DFT results

| formula | system | theory | remark | result |
|---|---|---|---|---|
| NH-decorated oxygen vacancy close to the a-SiO2/a-InGaZnO4 interface in model 2 | 0.5 Å into the amorphous InGaZnO4 from interface 2 | DFT-HSE06 | one site in one model; the defect moves or rebonds away from this site; a lower structure may be missing; the passivant doesn't stay bonded at the defect; not checked against measurements | binding energy (positive if bound) relative to a free NH radical, charge +2 before and after 1.75 eV; NH binding energy Eb (free-radical reference, EF at the a-InGaZnO4 VBM, positive = bound) 1.75 eV |
| V_O with NH added, near the amorphous Al2O3/amorphous InGaZnO4 interface | 0.4 Å into the amorphous Al2O3 from interface 2 | DFT-r2SCAN | one site in one model; not checked against measurements | binding energy (positive if bound) relative to a free NH radical, charge 0 before and after 5.42 eV |
| an O vacancy with added NH near the interface of amorphous HfO2 on amorphous In2O3 | 2.4 Å into the amorphous In2O3 from interface 1 | HISS | one site in one model; a lower structure may be missing; the passivant doesn't stay bonded at the defect; includes a wider rearrangement of the stack; its depth differs with its charge; not checked against measurements | binding energy (positive if bound) relative to a free NH radical, charge +2 before and after 1.33 eV |
| V_O with NH added, near the amorphous Al2O3/amorphous InGaZn4O7 interface | 0.1 Å into the amorphous Al2O3 from interface 1 | HISS | one site in one model; the passivant doesn't stay bonded at the defect; not checked against measurements | binding energy (positive if bound) relative to a free NH radical, charge +1 before and after 4.20 eV; binding energy (positive if bound) relative to a free NH radical, charge 0 before and after 5.47 eV; binding energy with respect to the gas-phase NH radical (positive when bound) for EF at the conduction band edge of amorphous InGaZn4O7 5.47 eV |